Calculated properties

We ran r2SCAN meta-GGA on an interface-adjacent O vacancy for o-Hf0.5Zr0.5O2(100) on a-Al2O3 (layer: amorphous Al2O3, distance from interface 2: 1.9 Å, bonded atoms: 3 Al) (remark: one site in one model; shallow levels aren't counted; a lower structure may be missing) and found that its stable charge with the Fermi level at the VBM of orthorhombic Hf0.5Zr0.5O2 is 2 e and its stable charge with the Fermi level at the CBM of orthorhombic Hf0.5Zr0.5O2 is 0.00 e.